Computed values

crystal & symmetry & method & result \\
\hline
ZnIn$_{2}$SnP$_{4}$ & I$\bar{4}$2m, no. 121 & hybrid DFT (HSE06) & complexity factor of the electrons in HSE06 0.9; electron mass in HSE06, in the lightest direction 0.10 mₑ; electron mass in HSE06, in the heaviest direction 0.11 mₑ; least vertical distance from the electrons' band to the next, near its edge, in HSE06 0.67 eV; assured complexity factor of the electrons in HSE06 0.9; assured density-of-states mass of the electrons in HSE06 0.10 mₑ \\
BiMgZnInO$_{6}$ & R3, no. 146 & hybrid DFT (HSE06) & complexity factor of the electrons in HSE06 1; electron mass in HSE06, in the lightest direction 0.30 mₑ; electron mass in HSE06, in the heaviest direction 0.31 mₑ; assured complexity factor of the electrons in HSE06 1; assured density-of-states mass of the electrons in HSE06 0.30 mₑ; least vertical distance from the electrons' band to the next, near its edge, in HSE06, up to 5 eV 4.34 eV \\